Within SCAN+rVV10, an Al-for-In substitution (next to 2 Sb and 2 Te) in In₃AgSb₂Te₂ in P4̄m2 (substitution level 1/12) (remark: doubtful: it includes the strain energy of another functional's geometry) is found to have a substitution energy of -0.1 eV.

A Si-for-Pt substitution (site 3 of 3) in tetragonal AlPt₃ in P4/mbm (substitution level 1/24) was studied in OFR2 (remark: doubtful: it includes the strain energy of another functional's geometry), where its substitution energy equals -0.6 eV.